First-principles data

Q: What does HSE give for La₂YIn₃Te₆(010) in C2/m (20.0 Å thin film)?
A: The calculated band gap Eg is 0.81 eV.

Q: What does GGA-PBEsol give for WCoNi₂Si₅(112̄0) in P3m1 (5.6 Å thin film)?
A: The calculated band gap Eg is 0.00 eV.

Q: What does HSE give for SnSc2Te4 in F222?
A: The calculated band gap Eg is 0.82 eV.

Task: estimate the GGA-PBEsol result for HfZr₂MoC₄(112̄0) in R3m (6.5 Å thin film).
Answer: calculated band gap Eg 0.00 eV